{"compound": "Al", "space_group": "Fm-3m", "method": "DFT-PBEsol", "Γ-point frequency of the computational cell's topmost phonon branch [cm-1]": 324.1}
{"compound": "B3 ZnO", "method": "DFT-PBEsol", "Γ-point frequency of the computational cell's topmost phonon branch [cm-1]": 529.1}
{"compound": "cubic Be4TeS3", "space_group": "P-43m", "method": "DFT-PBEsol", "Γ-point frequency of the computational cell's topmost phonon branch [cm-1]": 661.0, "enthalpy of mixing ΔH_mix from the F-43m end members BeTe and BeS [meV atom⁻¹]": 84.34}
{"compound": "BN", "space_group": "F-43m", "method": "DFT-PBEsol", "Γ-point frequency of the computational cell's topmost phonon branch [cm-1]": 1151}
{"compound": "antifluorite Na2Se", "space_group": "Fm-3m", "method": "DFT-PBEsol", "Γ-point frequency of the computational cell's topmost phonon branch [cm-1]": 227.1}
{"compound": "rock-salt HfN", "space_group": "Fm-3m", "method": "DFT-PBEsol", "Γ-point frequency of the computational cell's topmost phonon branch [cm-1]": 515.1, "isotropic Poisson ratio (VRH)": 0.254, "vL (polycrystal) [km s⁻¹]": 6.090, "speed of sound (shear waves, polycrystal) [km s⁻¹]": 3.495, "Debye temperature ΘD from the average sound velocity [K]": 514.9, "lab value": "Poisson's ratio 0.25 (cubic), Debye temperature 291 K (NaCl type, 298 K, diffraction, X-ray Debye-Waller factors)"}
{"compound": "cubic Ta", "space_group": "Im-3m", "method": "DFT-PBEsol", "Γ-point frequency of the computational cell's topmost phonon branch [cm-1]": 168.6, "isotropic Poisson ratio (VRH)": 0.353, "vL (polycrystal) [km s⁻¹]": 4.206, "speed of sound (shear waves, polycrystal) [km s⁻¹]": 2.006, "Debye temperature ΘD from the average sound velocity [K]": 257.9, "lab value": "Poisson's ratio 0.342 (fiber), longitudinal speed of sound 4100 m/s (bcc), transverse speed of sound 2.039 km/s (300 K, Hill average of single-crystal elastic constants), Debye temperature 230 K (approximate value)"}
{"compound": "Ba2Cl3F", "space_group": "Pn-3m", "method": "DFT (LDA)", "Γ-point frequency of the computational cell's topmost phonon branch [cm-1]": 217.6}
{"compound": "cubic tantalum niobium carbide TaNb3C4", "space_group": "Pm-3m", "method": "DFT-PBEsol", "Γ-point frequency of the computational cell's topmost phonon branch [cm-1]": 602.0, "enthalpy of mixing ΔH_mix from the Fm-3m end members TaC and NbC [meV atom⁻¹]": -2.503}
{"compound": "cubic barium lead selenide BaPb3Se4", "space_group": "Pm-3m", "method": "DFT-PBEsol", "remark": "doubtful", "Γ-point frequency of the computational cell's topmost phonon branch [cm-1]": 172.0}
{"compound": "cubic Sr2ClF3", "space_group": "Pn-3m", "method": "DFT (LDA)", "Γ-point frequency of the computational cell's topmost phonon branch [cm-1]": 327.8}
{"compound": "cubic intermetallic CdPb3", "space_group": "Pm-3m", "method": "DFT-PBEsol", "Γ-point frequency of the computational cell's topmost phonon branch [cm-1]": 78.05}
{"compound": "K7LiS4", "space_group": "P-43m", "method": "PET-OMAD-S (machine-learned potential)", "Γ-point frequency of the computational cell's topmost phonon branch [cm-1]": 202.8}
{"compound": "cubic magnesium zinc sulfide Mg3ZnS4", "space_group": "P-43m", "method": "DFT-PBEsol", "Γ-point frequency of the computational cell's topmost phonon branch [cm-1]": 341.7, "enthalpy of mixing ΔH_mix from the F-43m end members ZnS and MgS [meV atom⁻¹]": 11.06}
{"compound": "cubic BaCl2", "space_group": "Fm-3m", "method": "DFT-PBEsol", "Γ-point frequency of the computational cell's topmost phonon branch [cm-1]": 190.2, "isotropic Poisson ratio (VRH)": 0.327, "vL (polycrystal) [km s⁻¹]": 3.735, "speed of sound (shear waves, polycrystal) [km s⁻¹]": 1.892, "Debye temperature ΘD from the average sound velocity [K]": 200.2}
{"compound": "cubic strontium calcium sulfide SrCa3S4", "space_group": "Pm-3m", "method": "DFT-PBEsol", "Γ-point frequency of the computational cell's topmost phonon branch [cm-1]": 267.7, "enthalpy of mixing ΔH_mix from the Fm-3m end members SrS and CaS [meV atom⁻¹]": 24.20}
{"compound": "Li2ClF", "space_group": "P4/mmm", "method": "DFT-PBEsol", "Γ-point frequency of the computational cell's topmost phonon branch [cm-1]": 508.6}
{"compound": "rock-salt CaSe", "method": "DFT-PBEsol", "Γ-point frequency of the computational cell's topmost phonon branch [cm-1]": 198.9, "isotropic Poisson ratio (VRH)": 0.228, "vL (polycrystal) [km s⁻¹]": 5.024, "speed of sound (shear waves, polycrystal) [km s⁻¹]": 2.984, "Debye temperature ΘD from the average sound velocity [K]": 334.8}
{"compound": "MgZnS2", "space_group": "P-4m2", "method": "DFT-PBEsol", "Γ-point frequency of the computational cell's topmost phonon branch [cm-1]": 355.8, "enthalpy of mixing ΔH_mix from the F-43m end members ZnS and MgS [meV atom⁻¹]": 14.82}
{"compound": "tetragonal PbSiO4", "space_group": "I4_1md", "method": "DFT-PBEsol", "Γ-point frequency of the computational cell's topmost phonon branch [cm-1]": 792.6}
{"compound": "NaCl-type NaH", "method": "DFT-PBEsol", "Γ-point frequency of the computational cell's topmost phonon branch [cm-1]": 840.2, "isotropic Poisson ratio (VRH)": 0.170, "vL (polycrystal) [km s⁻¹]": 5.951, "speed of sound (shear waves, polycrystal) [km s⁻¹]": 3.752, "Debye temperature ΘD from the average sound velocity [K]": 513.2}
{"compound": "rhombohedral ZnCdC2O6", "space_group": "R-3", "method": "DFT-PBE", "Γ-point frequency of the computational cell's topmost phonon branch [cm-1]": 1360, "enthalpy of mixing ΔH_mix from the R-3c end members CdCO3 and ZnCO3 [meV atom⁻¹]": -0.054}
{"compound": "cubic sodium lithium oxide Na3LiO2", "space_group": "Pn-3m", "method": "PET-OMAD-S (machine-learned potential)", "Γ-point frequency of the computational cell's topmost phonon branch [cm-1]": 393.2}
{"compound": "cubic strontium calcium sulfide Sr3CaS4", "space_group": "Pm-3m", "method": "DFT-PBEsol", "Γ-point frequency of the computational cell's topmost phonon branch [cm-1]": 232.1, "enthalpy of mixing ΔH_mix from the Fm-3m end members SrS and CaS [meV atom⁻¹]": 21.06}